{"compound": "β-Si3N4(0001) surface terminated with 6.0 NH2 and 6.0 NH per nm²", "system": "band of the antisymmetric N-H stretch of weakly hydrogen-bonded NH2 bonded to Si (3 modes per cell) at the reacting site before the step N-H* + HfCp(NMe2)3 → N-Hf(C5H5)(NMe2)2* + HNMe2, slab model with a cell area of 1.5 nm²", "method": "DFT-PBEsol", "remark": "not checked against measurements", "infrared intensity per cell for polarization perpendicular to the surface [km/mol]": 23}
{"compound": "hydroxylated monoclinic HfO2(-111) slab carrying 2.3 bridging and 2.3 terminal OH groups per square nanometer", "system": "band of the bend of OH bonded to two Hf (the higher in wavenumber of 2 such; 3 modes per cell) at the reacting site before the step O-H* + HfI4 → O-HfI3* + HI, slab model with a cell area of 1.3 nm²", "method": "rev-vdW-DF2", "remark": "not checked against measurements", "infrared intensity per cell for polarization perpendicular to the surface [km/mol]": 0.6}
{"compound": "amorphous SiO2 with 4.1 OH/nm²", "system": "band of the C-H stretch of CH bonded to two C and Hf (5 modes per cell) at the reacting site after the step O-H* + O-Hf(C5H5)(NMe2)2* → (O)2Hf(C5H5)(NMe2)* + HNMe2 (earlier: HfCp(NMe2)3 binds at O-H and loses NMe2 as HNMe2), slab model with a cell area of 1.5 nm²", "method": "DFT-PBEsol", "remark": "not checked against measurements; one small patch, and a learned potential made the glass; the product may have lower forms; rough, from few k-points", "IR intensity per cell summed over both in-plane directions [km/mol]": 15}
{"compound": "clean Si(001)-(2×1) surface", "system": "band of the symmetric N-H stretch of NH2 bonded to Si (one mode per cell) at the reacting site after the step NH3(g) → NH2* + H* (at the two atoms of one dimer (bare Si and bare Si)), slab model with a cell area of 2.4 nm²", "method": "rev-vdW-DF2", "remark": "not checked against measurements; the product may have lower forms", "infrared intensity per cell for polarization perpendicular to the surface [km/mol]": 4.5}
{"compound": "AlN(0001) with three NH2 and one NH3 per four surface Al atoms (one adsorbate on each)", "system": "band of the umbrella of NH3 bonded to Al (3 modes per cell), slab model with a cell area of 1.0 nm²", "method": "r2SCAN+rVV10", "remark": "not checked against measurements; the slab has an unscreened polarization field", "infrared intensity per cell for polarization perpendicular to the surface [km/mol]": 110}